Calculated properties

crystal & space group & system & functional & QTAIM atomic charge of O in the ground state [e] & Bader charge difference Δq of O (defective minus pristine crystal) [e] \\
\hline
HfO4Zr & Pc & H–Y defect pair (H_i–Y_Hf), polar orthorhombic phase, Hf and Zr in alternate (001) planes, charge 0, atom: O with 1 Zr at 2.06 Å, 1 Hf at 2.09 Å and 1 Y at 2.15 Å, 2.1 Å from the defect & DFT-r2SCAN & -1.34 & -0.02 \\